First-principles data

compound	case	functional	remark	result
atomic Si adsorbed on Si-terminated Mo3Si(110) precovered with 8.9 Si per nm²	1.35 nm² cell	rev-vdW-DF2	-	shortest bond from adsorbate Si to surface Si 2.34 Å; shortest bond from adsorbate Si to surface Mo 3.12 Å
SiHI$_2$ adsorbate on the Si-terminated (011) surface of PtSi (axis setting b < a < c) precovered with 6.3 I atoms per nm²	surface cell area 1.58 nm²	rev-vdW-DF2	-	shortest bond from adsorbate Si to surface Si 2.40 Å; longest I-Si bond length within the adsorbate 2.48 Å; Si-H bond length within the adsorbate 1.49 Å
SiH$_3$* on Si-terminated tetragonal WSi$_2$(112) with F* preadsorbed at 16.9 nm⁻²	surface cell area 1.24 nm²	rev-vdW-DF2	the surface itself rearranges; the layer rearranges into a higher form than its reference, and a lower one may exist; the layer has a lower arrangement that the search missed; may include a further rebuilding of the surface	shortest bond from adsorbate Si to surface Si 2.36 Å; Si-H bond length within the adsorbate 1.49 Å